{"formula": "unsupported (011) nanosheet comprising 8 cationic layers of orthorhombic Pca21-HfO2", "case": "polarization along c, 2 F⁻ adsorbed on the positive surface and 2 O replaced by F on the negative surface per 37 Å² cell", "xc": "HSE06 on r²SCAN+rVV10 geometries", "remark": "not checked against measurements; the bare film is only metastable; it may have no barrier to the lower form; only metastable", "change in ionization potential relative to the bare film (from the bulk VBM, averaged over both surfaces) [eV]": -0.27}
{"formula": "free-standing (111) slab of nonpolar orthorhombic (Pbcn) Hf0.5Zr0.5O2 with 5 cation layers", "case": "indices defined for lattice constants 4.9, 5.7, 5.2 Å, hafnium and zirconium occupying alternate planes, double-sided adsorption with 1 HF per side in a 48 Å² cell", "xc": "one-shot HSE06 on r²SCAN+rVV10 orbitals and geometries", "remark": "not checked against measurements; the bare film is only metastable; it may have no barrier to the lower form; sensitive to the arrangement of H; only metastable", "change in ionization potential relative to the bare film (from the bulk VBM, averaged over both surfaces) [eV]": 0.27}